At the G0W0@ωB97X-D3(BJ)//ωB97X-D3(BJ) level, gaseous RhCp(CO)2 (name: dicarbonyl(cyclopentadienyl)rhodium) (remark: not checked against measurements) shows an ionisation energy of occupied level 1, counted from the highest, degenerate levels grouped of 7.6 eV, an ionisation energy of occupied level 2, counted from the highest, degenerate levels grouped of 8.5 eV, an ionisation energy of occupied level 3, counted from the highest, degenerate levels grouped of 9.6 eV, an ionisation energy of occupied level 4, counted from the highest, degenerate levels grouped of 9.7 eV, an ionisation energy of occupied level 5, counted from the highest, degenerate levels grouped of 10.2 eV and an ionisation energy of occupied level 6, counted from the highest, degenerate levels grouped of 10.6 eV.